Computed values

alpha-quartz germanium(IV) oxide, F–Al defect pair (F_O–Al_Ge), charge +1, spin 1/2, about C1 symmetry, nucleus: Al with 3 O at 1.68 to 1.82 Å and 1 F at 1.77 Å, part of the defect, 1.82 Å from the atom with the most spin by r²SCAN on HSE06 geometries (remark: HSE06, which gave the structure, may spread the hole too far) → quadrupole coupling eQVzz/h of ²⁷Al -17.1 MHz, net spin on the atom (in its Voronoi cell) -0.015 electrons